Calculated properties

interstitial-type H defect near the interface of an orthorhombic Hf0.5Zr0.5O2(100) layer on non-crystalline Al2O3, 1.4 Å into the orthorhombic Hf0.5Zr0.5O2 from interface 1, bonded to 1 O + 1 Zr at charge +1, bonded to 2 Hf + 1 Zr at charge -2
functional: TASK
remark: one site in one model; one charge is only metastable; the same calculation in HSE06 missed its lab check
ε(-1/-2) − E_VBM (orthorhombic Hf0.5Zr0.5O2): 5.80 eV

interstitial-type O defect near the interface of an orthorhombic Hf0.5Zr0.5O2(100) layer on non-crystalline SiO2, depth 1.3 Å in amorphous SiO2 measured from interface 1, bonds to 1 O and 1 Si in the 0 charge state and to 1 Hf and 1 Si in the -2 state
functional: HISS
remark: one site in one model; a metastable level in HSE06; the same calculation in HSE06 missed its lab check
ε(0/-1) − E_VBM (orthorhombic Hf0.5Zr0.5O2): 3.47 eV
ε(-1/-2) − E_VBM (orthorhombic Hf0.5Zr0.5O2): 2.18 eV